First-principles data

Q: What does r²SCAN with half a core hole give for an O atom (neighbours Zn at 1.89 Å (which has 4 O), In at 2.02 Å (5 O), In at 2.09 Å (5 O)) in low-density amorphous structure of InGaZnO4 at 5.24 grams per cubic centimetre (pristine, quenched model 3, 1 eV broadening, energies calibrated against the measured ZnO peak) (remark: such values missed their lab check; a learned potential made the glass)?
A: The onset of the O K-edge absorption (where the cross-section reaches 0.25 Mb) is 530.98 eV, the centroid of the O K-edge absorption (over 528 to 548 eV) is 538.57 eV, the peak energy of the O K-edge absorption (1st of 4 peaks) is 533.2 eV, the peak energy of the O K-edge absorption (2nd of 4 peaks) is 537.7 eV, the peak energy of the O K-edge absorption (3rd of 4 peaks) is 542.0 eV and the peak energy of the O K-edge absorption (4th of 4 peaks) is 546.7 eV.